AlB3N2P2, sheet, +1.5% biaxial strain in its plane; DFT (PBE) (remark: doubtful); EA 3.62 eV
K2Sr3La2O7 (potassium strontium lanthanum oxide) (Immm), -1.2% uniaxial strain parallel to [100]; optB88-vdW; computed minimum direct band gap 1.926 eV
ordered Hf0.6Zr0.2Ti0.2N (Imm2); SevenNet-l3i5 (machine-learned potential); formation energy -1.76 eV per atom
CuNiSeTe (R3m), at 12 GPa; DFT (PBEsol); a-axis lattice constant 3.559 Å; lattice parameter c 17.05 Å; density 8.763 g/cc; average nearest-neighbor distance 2.441 Å; minimum first-shell coordination distance d_min of Se 2.394 Å; longest Se bond length in the first coordination shell 2.455 Å
ordered In0.25Al0.75As (R3m); GFN1-xTB (tight binding); atomic volume 22.7 Å3/atom
Cu6AlSn (Pmm2); SevenNet-0 (machine-learned potential); B0 119 GPa
Al3Ga3NP5 (Cm), +3% uniaxial strain parallel to [010]; DFT (PBE); longest Ga bond length in the first coordination shell 2.423 Å; strain averaged over the two transverse directions -0.677 %
AlIn2As2Sb (P3m1), under biaxial strain of -2.4% in the (0001) plane; DFT (PBEsol); atomic volume 27.4 Å3/atom
CaAgCoAs2 (calcium silver cobalt arsenide) (I-4m2), -1.5% biaxial strain in (001), no Poisson relaxation; optB88-vdW; computed E_gap 0.00 eV
VNbSe4 (Cmmm), +2% biaxial strain in the (001) plane; MS2; DOS within ~0.2 eV of EF 0.552 states/eV per atom; spin polarization P close to the Fermi level 35.49 %; largest local magnetic moment (spin contribution) 1.460 Bohr magnetons
ordered In0.5Ga0.5S (P-6m2), in the unit cell of InGaSe2; HSE06@PBE; computed minimum direct band gap 1.193 eV
ordered Si0.25Ge0.75S2 (C2); SevenNet-l3i5 (machine-learned potential); minimum optical phonon frequency ω_min at the Γ point (imaginary modes negative) 34.93 cm^-1
AlB2-type chromium diboride (P6/mmm), at 8 GPa; RPBE; computed E_gap 0.00 eV; vs measured: CrB2 (P6/mmm) at ambient pressure: band gap 0 eV (a metal, no gap)
Ti-Ta-Al compound TiTaAl6 (Cmmm), under biaxial strain of -3% in the (001) plane; DFT-LDA; atomic volume 14.4 Å3/atom
SiC (I-4m2), +2% biaxial strain in the (001) plane, other dimensions held; PBE+D3(BJ)-ATM (remark: doubtful); strain energy Es 9.333 meV atom⁻¹
ordered CdS0.8Te0.2 (R3m), -1.5% uniaxial strain parallel to [0001]; DFT (PBEsol); computed E_gap 0.00 eV; vs measured: CdS0.8Te0.2 (alloy, wurtzite, P63mc): optical gap 2.0 eV (film, direct allowed transition, optical transmission)
TiIrGe2 (Pmn21); DFT (PBEsol); density 10.10 g/cc; average nearest-neighbor distance 2.508 Å; a-axis lattice constant 3.717 Å; lattice constant b 5.590 Å; lattice parameter c 6.095 Å; Ir-site bond length averaged over the 6 nearest neighbours 2.585 Å
HAsSe3 (R-3); PBE+D3(BJ); DOS within ~0.2 eV of EF 0.491 states/eV per atom
ordered MnSe0.5Te0.5 (P2/m), -1.5% uniaxial strain parallel to [001]; PET-OMat-S (machine-learned potential); atomic volume 22.1 Å3/atom
In4ISe2S (Cm), at 2 GPa; DFT (PBEsol); DOS within ~0.2 eV of EF 0.435 states/eV per atom
BiAl3O6 (bismuth aluminum oxide) (R3); r2SCAN meta-GGA; computed minimum direct band gap 3.294 eV
niobium mononitride (Fm-3m), in the unit cell of ZrN; AM05; DOS within ~0.2 eV of EF 0.532 states/eV per atom
TiAlO3 (titanium aluminum oxide) (R-3); SCAN (remark: doubtful: it includes the strain energy of another functional's geometry); formation energy -3.27 eV per atom
beta-AuTi3 (Pm-3n), under biaxial strain of +1% in the (001) plane; r2SCAN meta-GGA; computed E_gap 0.00 eV; vs measured: unstrained AuTi3 (A15, Pm-3n): band gap 0 eV (a metal, no gap)
MoW2Te2SSe3, two-dimensional structure, under an in-plane biaxial strain of -1.5%; DFT (PBE); average nearest-neighbor distance 2.534 Å; thickness t measured between outermost atomic centres 3.934 Å; minimum first-shell coordination distance d_min of Se 2.529 Å; longest Se bond length in the first coordination shell 2.550 Å
BiAlO3 (bismuth aluminum oxide) (Pmm2); PBE+D3(BJ); density 7.688 g/cc; average nearest-neighbor distance 2.002 Å; a-axis lattice constant 3.001 Å; lattice constant b 3.932 Å; lattice parameter c 5.197 Å; Al-site bond length averaged over the 6 nearest neighbours 1.970 Å; vs measured: BiAlO3 (perovskite, R3c): density 8.201 g/cm³ (from unit-cell volume)
Ti2CN (P4/mmm), at 6 GPa; DFT (PBEsol); (V − V0)/V0 -2.003 %
ordered Hf0.25Zr0.75O2 (Pmm2), -1% uniaxial strain parallel to [010]; DFT (PBEsol); computed E_gap 4.09 eV
Pb3Ge5 (lead germanide) (Cm), in the unit cell of Sn3Ge5; DFT (PBE); N(EF) 0.187 states/eV per atom
ordered Ge0.5Si0.5O2 (Fmmm); DFT (PBE); a-axis lattice constant 5.430 Å; lattice constant b 12.92 Å; lattice parameter c 13.50 Å; density 2.309 g/cc; average nearest-neighbor distance 1.656 Å
HfTi2VSi8 (hafnium titanium vanadium silicide) (Pm); r2SCAN meta-GGA; DOS within ~0.4 eV of EF 0.371 states/eV per atom
CrMoO5S (Pm), under biaxial strain of -0.5% in the (001) plane; PBE+D3(BJ); a-axis lattice constant 4.271 Å; lattice constant b 6.164 Å; lattice parameter c 5.576 Å; density 3.166 g/cc; average nearest-neighbor distance 1.723 Å; minimum first-shell coordination distance d_min of S 1.998 Å